Simulation summary

| Crystal | Space group | Theory | r2SCAN superconducting transition temperature from isotropic Eliashberg theory including any spin-orbit correction [K] |
|---|---|---|---|
| beta-SrSi2 | I41/amd | isotropic Eliashberg theory in r2SCAN | 0.3 |